{"compound": "orthorhombic Zn₃STe₂", "space_group": "C222", "system": "biaxial ε∥ = -2.25%, (001) plane", "method": "DFT-HSE06", "maximum distance from S to its first-shell neighbors [Å]": 2.440, "perpendicular strain ε⊥ along the (001) normal [%]": 1.848}
{"compound": "AuTaS3", "space_group": "Cmcm", "system": "at 8 GPa", "method": "DFT-r2SCAN", "maximum distance from S to its first-shell neighbors [Å]": 2.705, "relative volume change [%]": -6.707}
{"compound": "monoclinic C₁₄H₄S₁₂", "space_group": "P2₁", "system": "-0.8% strain applied along the [100] axis", "method": "HSE06+D3", "maximum distance from S to its first-shell neighbors [Å]": 1.752}
{"compound": "triclinic C₁₂H₄I₄Se₂S₄", "space_group": "P1̄", "system": "under 4 GPa", "method": "r²SCAN+rVV10", "maximum distance from S to its first-shell neighbors [Å]": 1.713, "relative volume change [%]": -13.55}
{"compound": "triclinic C₄N₅S₃", "space_group": "P1̄", "system": "+1% strain applied along the [010] axis", "method": "r²SCAN+D3(BJ)", "maximum distance from S to its first-shell neighbors [Å]": 1.726}
{"compound": "orthorhombic SiS", "space_group": "Cmc2₁", "system": "+1.5% strain applied along the [100] axis", "method": "rVV10", "maximum distance from S to its first-shell neighbors [Å]": 2.190, "mean transverse strain ε_trans [%]": -0.440}
{"compound": "S", "space_group": "C2/c", "system": "at 6 GPa", "method": "HSE06+D3", "maximum distance from S to its first-shell neighbors [Å]": 2.049, "relative volume change [%]": -28.19}
{"compound": "monoclinic Hf₂NbS₅Te", "space_group": "Cm", "system": "-0.5% strain applied along the [100] axis", "method": "r²SCAN+D3(BJ)", "maximum distance from S to its first-shell neighbors [Å]": 2.544, "mean transverse strain ε_trans [%]": 0.082}
{"compound": "TiSn3S6Se2", "space_group": "C2", "system": "+1.6% biaxial strain in the (100) plane", "method": "DFT-r2SCAN", "maximum distance from S to its first-shell neighbors [Å]": 2.648, "perpendicular strain ε⊥ along the (100) normal [%]": -1.545}
{"compound": "monoclinic C₆Cl₂N₄S₂", "space_group": "P2₁/c", "system": "under 4 GPa", "method": "HSE06+D3", "maximum distance from S to its first-shell neighbors [Å]": 1.580, "relative volume change [%]": -18.06}
{"compound": "monoclinic Pt₃SSe₃Te₂", "space_group": "Cm", "system": "biaxial ε∥ = +2%, (001) plane", "method": "DFT-PBEsol", "maximum distance from S to its first-shell neighbors [Å]": 2.460, "perpendicular strain ε⊥ along the (001) normal [%]": -2.800}
{"compound": "orthorhombic ordered SnS₀.₇₅Te₀.₂₅", "space_group": "Amm2", "system": "biaxial ε∥ = +0.8%, (100) plane", "method": "DFT-r2SCAN", "maximum distance from S to its first-shell neighbors [Å]": 3.364}
{"compound": "orthorhombic TaNb₂MoS₈", "space_group": "Pmm2", "method": "r²SCAN+D3(BJ)", "maximum distance from S to its first-shell neighbors [Å]": 2.477}
{"compound": "monoclinic BaSrGeS₄", "space_group": "P2₁/m", "system": "-2.4% strain applied along the [100] axis", "method": "DFT-HSE06", "maximum distance from S to its first-shell neighbors [Å]": 2.204, "mean transverse strain ε_trans [%]": 0.669}
{"compound": "InGaS3", "space_group": "Cmc21", "system": "+1.2% biaxial strain in the (010) plane", "method": "r²SCAN+D3(BJ)", "maximum distance from S to its first-shell neighbors [Å]": 2.697, "perpendicular strain ε⊥ along the (010) normal [%]": -0.891}
{"compound": "beta-tetrathiafulvalene (C₆H₄S₄)", "system": "under 3 GPa", "method": "HSE06+D3", "maximum distance from S to its first-shell neighbors [Å]": 1.740, "relative volume change [%]": -17.12}
{"compound": "orthorhombic NbW₂MoS₈", "space_group": "Pmm2", "method": "r²SCAN+D3(BJ)", "maximum distance from S to its first-shell neighbors [Å]": 2.449}
{"compound": "monoclinic WNb₃S₇Te", "space_group": "Pm", "system": "under 4.5 GPa", "method": "r²SCAN+rVV10", "maximum distance from S to its first-shell neighbors [Å]": 2.478, "relative volume change [%]": -7.535}
{"compound": "La4As2SSe2", "space_group": "C2/m", "system": "-2% uniaxial strain along [010]", "method": "DFT-r2SCAN", "maximum distance from S to its first-shell neighbors [Å]": 2.819, "mean transverse strain ε_trans [%]": 0.425}
{"compound": "monoclinic ordered GaSe₀.₅S₀.₅", "space_group": "Cm", "system": "-2% strain applied along the [100] axis", "method": "HSE06+D3", "maximum distance from S to its first-shell neighbors [Å]": 2.369, "mean transverse strain ε_trans [%]": 1.652}
{"compound": "monoclinic C₃H₂F₆O₄S₂", "space_group": "P2₁", "system": "under 1 GPa", "method": "HSE06+D3", "maximum distance from S to its first-shell neighbors [Å]": 1.420, "relative volume change [%]": -7.887}
{"compound": "orthorhombic Sc₃SiS₂", "space_group": "Immm", "method": "DFT-r2SCAN", "maximum distance from S to its first-shell neighbors [Å]": 2.666}
{"compound": "Ba2ZnS3", "space_group": "Pnma", "system": "-0.8% biaxial strain in the (001) plane", "method": "DFT-HSE06", "maximum distance from S to its first-shell neighbors [Å]": 2.449, "perpendicular strain ε⊥ along the (001) normal [%]": 0.582}
{"compound": "monoclinic Cu₂SiS₃", "system": "under 5 GPa", "method": "DFT-HSE06", "maximum distance from S to its first-shell neighbors [Å]": 2.308, "relative volume change [%]": -5.408}
{"compound": "Li2HgGeS2Se2", "space_group": "Fmm2", "system": "+1% biaxial strain in the (001) plane", "method": "DFT-HSE06", "maximum distance from S to its first-shell neighbors [Å]": 2.643, "perpendicular strain ε⊥ along the (001) normal [%]": -1.232}
{"compound": "C24H12Cl4N4O2S8", "space_group": "P-1", "system": "at 6 GPa", "method": "r²SCAN+D3(BJ)", "maximum distance from S to its first-shell neighbors [Å]": 1.735, "relative volume change [%]": -17.76}
{"compound": "triclinic C₆Al₂Cl₁₀N₂S₄", "space_group": "P1̄", "system": "-1% strain applied along the [001] axis", "method": "HSE06+D3", "maximum distance from S to its first-shell neighbors [Å]": 1.703}
{"compound": "monoclinic ordered PbS₀.₂Se₀.₈", "space_group": "C2/m", "system": "biaxial ε∥ = -1%, (001) plane", "method": "DFT-HSE06", "maximum distance from S to its first-shell neighbors [Å]": 3.020, "perpendicular strain ε⊥ along the (001) normal [%]": 0.693}
{"compound": "monoclinic Hf₃SSe₃Te₂", "space_group": "Cm", "system": "-2.25% strain applied along the [010] axis", "method": "r²SCAN+rVV10", "maximum distance from S to its first-shell neighbors [Å]": 2.550, "mean transverse strain ε_trans [%]": 0.407}
{"compound": "orthorhombic ordered Mg₀.₅Zn₀.₅S", "space_group": "Pmc2₁", "system": "-2.4% strain applied along the [010] axis", "method": "DFT-HSE06", "maximum distance from S to its first-shell neighbors [Å]": 2.448, "mean transverse strain ε_trans [%]": 0.808}
{"compound": "orthorhombic W₂VSnS₈", "space_group": "Imm2", "system": "biaxial ε∥ = -0.75%, (010) plane", "method": "r²SCAN+D3(BJ)", "maximum distance from S to its first-shell neighbors [Å]": 2.525, "perpendicular strain ε⊥ along the (010) normal [%]": 0.398}
{"compound": "TiSn3S4Te4", "space_group": "C2", "system": "-0.75% biaxial strain in the (100) plane", "method": "DFT-r2SCAN", "maximum distance from S to its first-shell neighbors [Å]": 2.651, "perpendicular strain ε⊥ along the (100) normal [%]": 0.851}